First-principles data

Compound, Symmetry, System, Theory, Remark, Surface energy [J m-2], expt.
γ-Nb4N3, #139, "(100) surface, d_slab = 8.7 Å", PBEsol, -, 1.87, -
NbC, F-43m, "(110) surface, 3.4 Å film", PBE, -, 2.05, NbC (Fm-3m): mean surface energy 2.35 J/m²
HfTa2C3, I4/mmm, "(110) surface, 4.5 Å film", PBE, doubtful: it includes the strain energy of another functional's geometry, 1.83, -
NiCoFe, #107, "(100) surface, d_slab = 6.2 Å", PBE, -, 2.31, -
Sc2O3, R-3c, "(0001) surface, 7.2 Å film", PBE, -, 1.12, -
AlInO3, #194, "(10-10) surface, d_slab = 11.3 Å", PBEsol, -, 1.09, -
SnTiS4, #74, "(110) surface, d_slab = 12.5 Å", LDA, doubtful: it includes the strain energy of another functional's geometry, 0.42, -
Pd2ScNa, #123, "(110) surface, d_slab = 6.8 Å", PBE, -, 0.88, -